DFT results

GaP, (110) facet, 17.3 Å thick layer
functional: DFT-PBEsol
surface formation energy: 0.89 J/m²
measured: surface energy = 1.5 J/m² (single crystal, (110) face, indentation bend fracture)

CuAl2-type CrSb2 (space group I4/mcm), neutral Sb-on-Cr antisite, 24-atom cell
functional: DFT-PBEsol
mean outward displacement of first-shell atoms from the defect site: 0.139 angstrom
maximum host-atom displacement Δr_max: 0.184 angstrom

ScInAlN3 (space group Imm2, orthorhombic), (010) facet, 8.9 Å thick layer
functional: LAK
CBM depth below vacuum: 2.40 eV

ZrHfS3Se (space group P3m1), Cl substituting for Se, 1 in 4
functional: PET-MAD-S 1.6+D3(BJ) (machine-learned potential)
substitution energy: -1.12 eV

δ-AuSn, (11-20) facet, 4.3 Å thick layer
functional: DFT (LDA)
E_vac − EF: 4.30 eV

Zn3CdCl8 (space group R-3m, rhombohedral)
functional: PET-OMat-S+D3(BJ) (machine-learned potential)
remark: without LO-TO splitting
highest Γ-point phonon frequency: 258 cm-1

GeSb2STe3 (space group R3m), sheet, 1 layer
functional: rev-vdW-DF2
ΔEf: -0.13 eV atom⁻¹

Co2Ni2Cu (space group R-3m, rhombohedral)
functional: EAM (force field)
average volume per atom: 11.2 Å³ per atom